Calculated properties

gas-phase reaction CH3NC(CH3)NCO → CH3C(N)NCO + CH3; r2SCAN-D4//PBE0-D3(BJ) (remark: not checked against measurements); enthalpy of reaction at 298 K 305.1 kJ/mol
adsorbed HCOOH on Ru(0001) with preadsorbed CO at 5.9 per nm², 1.02 nm² of surface per periodic cell; rev-vdW-DF2; d_min(O–Ru), adsorbate O to surface Ru 2.25 Å; length of the longest O-C bond within the adsorbed species 1.34 Å; internal C-H bond length of the adsorbate 1.10 Å; internal O-H bond length of the adsorbate 1.01 Å